{"formula": "orthorhombic RbO4Br(100)", "sg": "Pnma", "case": "14.1 Å thick film", "xc": "r²SCAN", "E_vac − E_VBM [eV]": 7.19}
{"formula": "monoclinic Al3BNP3(010)", "sg": "Cm", "case": "7.0 Å thick film", "xc": "HSE06", "E_vac − E_VBM [eV]": 5.88}
{"formula": "orthorhombic SnPtS2Te2(010)", "sg": "Imm2", "case": "7.8 Å thick film", "xc": "r²SCAN", "E_vac − E_VBM [eV]": 5.30}
{"formula": "monoclinic FrSeO2F(010)", "sg": "P21/m", "case": "9.9 Å thick film", "xc": "r²SCAN", "E_vac − E_VBM [eV]": 6.76}
{"formula": "ZrTi2SnSe8", "case": "neutral Ti vacancy (V_Ti) in a sheet, 24-atom supercell", "xc": "LDA", "E_vac − E_VBM [eV]": 6.02}
{"formula": "monoclinic ordered In0.8Al0.2P0.8Sb0.2(11-20)", "sg": "Cm", "case": "6.3 Å thick film", "xc": "HLE17", "E_vac − E_VBM [eV]": 6.11}
{"formula": "trigonal Hf3S5Te", "sg": "P31m", "case": "2D sheet, number of layers: 4", "xc": "r²SCAN", "remark": "doubtful", "E_vac − E_VBM [eV]": 6.00}
{"formula": "monoclinic SnPtO4", "sg": "C2/m", "case": "2D sheet, number of layers: 3", "xc": "sX-LDA", "E_vac − E_VBM [eV]": 9.30}
{"formula": "rhombohedral cadmium metastannate(11-20)", "sg": "R3c", "case": "5.5 Å thick film", "xc": "r²SCAN", "E_vac − E_VBM [eV]": 6.54}
{"formula": "trigonal InAl2PSb2(11-20)", "sg": "P3m1", "case": "10.7 Å thick film", "xc": "GGA-PBEsol", "E_vac − E_VBM [eV]": 4.84}
{"formula": "Li3AlGa2O6", "sg": "Cm", "case": "(010) surface, 4.6 Å film", "xc": "r2SCAN+D3(BJ)", "E_vac − E_VBM [eV]": 6.47}
{"formula": "K3OBr", "sg": "P4/mbm", "case": "(100) surface, 10.9 Å film", "xc": "GGA-PBEsol", "E_vac − E_VBM [eV]": 1.68}
{"formula": "monoclinic Ge4C(110)", "sg": "C2/m", "case": "14.4 Å thick film", "xc": "GGA-PBEsol", "E_vac − E_VBM [eV]": 4.40}
{"formula": "tetragonal ordered Sc0.2In0.8N(100)", "sg": "I4/m", "case": "10.9 Å thick film", "xc": "HSE06", "E_vac − E_VBM [eV]": 4.64}
{"formula": "monoclinic YAgS2(100)", "sg": "C2", "case": "10.0 Å thick film", "xc": "TASK", "E_vac − E_VBM [eV]": 6.26}
{"formula": "WMoS2Se2", "sg": "C2/m", "case": "sheet, 3 layers", "xc": "HSE06+D3", "remark": "doubtful", "E_vac − E_VBM [eV]": 5.13}